crystal  space group  system  theory  remark  ΔE_sub [eV]
MoW2O8 (molybdenum tungsten oxide)  #38  niobium-on-tungsten substitution (7-fold site), on 1 of 6 sublattice sites  r²SCAN+D3(BJ)  -  -2.40
NaScIn2Cl6 (sodium scandium indium chloride)  #146  bromine-on-chlorine substitution (next to 1 Na and 1 Sc), on 1 of 18 sublattice sites  HSE06  doubtful: it includes the strain energy of another functional's geometry  0.37
MAX-phase V2GaC  -  copper-on-gallium substitution, on 1 of 8 sublattice sites  HSE06  doubtful: it includes the strain energy of another functional's geometry  0.96
HfTa2N  P4/nmm  Sn substituting for Hf, 1 in 8  r2SCAN  doubtful  5.27
BaPdP  P213  B substituting for P, 1 in 16  r2SCAN  -  2.47
rhombohedral BaBiO3  R-3  Zr substituting for Ba, 1 in 8  PBEsol  -  -1.71
MgLa2GeO6  R-3  Hf substituting for La, 1 in 8  MACE-MPA-0 (machine-learned potential)  -  2.10
Fr2AgBiCl6 (francium silver bismuth chloride)  #225  zinc-on-bismuth substitution, on 1 of 4 sublattice sites  r²SCAN+SOC  doubtful: a reported test of magnetic order or of stability may not show what is said of it  0.29
Mg3Ag2Al7  R-3m  Ge substituting for Al (7-fold site), 1 in 28  optB88-vdW  doubtful: it includes the strain energy of another functional's geometry  0.22
Ni6SiSb  #123  tin-on-silicon substitution, on 1 of 4 sublattice sites  rMS-RPBEl  doubtful: it includes the strain energy of another functional's geometry  1.17
ferric chloride (FeCl3)  #1  zinc-on-iron substitution (site 1 of 2), on 1 of 8 sublattice sites  vdW-DF-C09  doubtful: it includes the strain energy of another functional's geometry  0.27
PtCu3  Pm-3m  W substituting for Pt, 1 in 8  SCAN+rVV10  doubtful: it includes the strain energy of another functional's geometry  2.83